Computed values

| Formula | System | Functional | Remark | Result |
|---|---|---|---|---|
| V_O with added H near the a-Hf0.5Zr0.5O2/a-SiO2 interface | within non-crystalline Hf0.5Zr0.5O2, 0.3 Å from interface no. 1 | HISS | one site in one model; a metastable level in HSE06; the passivant doesn't stay bonded at the defect; includes a wider rearrangement of the stack; the same calculation in HSE06 missed its lab check | Fermi level above the amorphous Hf0.5Zr0.5O2 VBM at which charge states +3 and +2 have equal formation energy 5.52 eV; Fermi level above the amorphous Hf0.5Zr0.5O2 VBM at which charge states +2 and +1 have equal formation energy 0.77 eV |
| reactant complex of the gas-phase protolysis Al(CH3CH(CH3)O)(CH3)2 + PH3 → Al(CH3)2(PH2) + CH3CH(CH3)OH | multiplicity: singlet | PBE0-D3(BJ)//ωB97X-D3(BJ) | not checked against measurements | 298 K enthalpy referenced to the isolated reactants -42.4 kJ/mol |
| InP (F-43m) at 6.25% Hg occupancy of the In site (1.2×10²¹ Hg atoms per cm³) | neutral dopant repeated periodically, cell clamped at the dopant-free r2SCAN+rVV10 lattice, SO coupling ignored | TASK on r2SCAN geometries | not checked against measurements | valence-band shift ΔEv relative to the undoped crystal, aligned at the host cores 0.201 eV; Bloch spectral weight of the VB edge 93 %; atom-projected weight of Hg at the valence band edge EV 5.9 %; conduction-band shift ΔEc relative to the undoped crystal, aligned at the host cores 0.050 eV; spectral weight retained by the conduction band edge 100 %; Hg contribution to the conduction band minimum 2.8 % |
| vapor-phase ligand metathesis of CrO2Cl2 with SiH2Cl2 giving CrH(O)2Cl and SiHCl3 | - | transition-state theory with Eckart tunneling on PW6B95-D3(BJ)//ωB97X-D3(BJ) | not checked against measurements | log10 rate constant (cm3 molecule-1 s-1, 100 °C, high-P limit) -28.6; log10 rate constant (cm3 molecule-1 s-1, 200 °C, high-P limit) -25.7; log10 rate constant (cm3 molecule-1 s-1, 300 °C, high-P limit) -23.8; log10 rate constant (cm3 molecule-1 s-1, 400 °C, high-P limit) -22.5 |